Calculated properties

Calculations on the dissociation of AsH2I into AsH2 and I in the gas phase with ωB97M-V//ωB97X-D3(BJ) (remark: not checked against measurements) yield a bond dissociation energy at 0 K of 1.95 eV. Calculations on the gas-phase dissociation TaCl5(NMe3) → TaCl4(NMe3) + Cl with r2SCAN-D4//ωB97X-D3(BJ) (remark: not checked against measurements) yield a bond dissociation energy at 0 K of 3.68 eV. Calculations on the gas-phase dissociation SiMe3I → SiMe3 + I with PBE0-D3(BJ)//ωB97X-D3(BJ) (remark: not checked against measurements) yield a bond dissociation energy at 0 K of 3.49 eV. With ωB97M-V//ωB97X-D3(BJ), we obtain for the gas-phase dissociation HfF2(OH) → HfF(OH) + F (remark: not checked against measurements) a bond dissociation energy at 0 K of 6.55 eV. Calculations on the gas-phase dissociation SiH2(NHtBu)2 → SiH2(NHtBu) + NHtBu with PBE0-D3(BJ)//ωB97X-D3(BJ) (remark: not checked against measurements) yield a bond dissociation energy at 0 K of 4.08 eV. With r2SCAN-D4//ωB97X-D3(BJ), we obtain for the gas-phase dissociation InBr3(NCMe) → InBr2(NCMe) + Br (NCMe: acetonitrile) (remark: not checked against measurements) a bond dissociation energy at 0 K of 3.38 eV. Calculations on the gas-phase dissociation Sn(acac)2 → Sn(acac) + acac (acac: acetylacetonato) with r2SCAN-D4//ωB97X-D3(BJ) (remark: not checked against measurements) yield a bond dissociation energy at 0 K of 3.55 eV. Calculations on the dissociation of ReO2Cl2 into ReOCl2 and O in the gas phase with ωB97M-V//ωB97X-D3(BJ) (remark: not checked against measurements) yield a bond dissociation energy at 0 K of 5.43 eV.